According to PBEsol, Th diffusion along the coincidence interface of Ir(111) with TiN(001) (surface cell ratio 16:11, misorientation 4.3°, ε1 = 3.6% and ε2 = 0.3% in TiN) (remark: the same calculation in r2SCAN missed its lab check; an idealized interface) has an energy of the substitutional Th above the most stable state of Th there of 0.00 eV and an energy of the pair of substitutional Th and a vacancy on Ir sites above the most stable state of Th there of 0.56 eV.
At the PBEsol level, Th diffusion along the coincidence interface of Ir(111) with N-terminated wurtzite AlN(000-1) (surface cell ratio 4:3, misorientation 30°, ε1 = 1% and ε2 = 1% in AlN) (remark: the same calculation in r2SCAN missed its lab check; an idealized interface) shows an energy of the substitutional Th above the most stable state of Th there of 0.33 eV, an energy of the pair of substitutional Th and a vacancy on Ir sites above the most stable state of Th there of 0.00 eV and an energy of the Th interstitial or interstitialcy above the most stable state of Th there of 0.70 eV.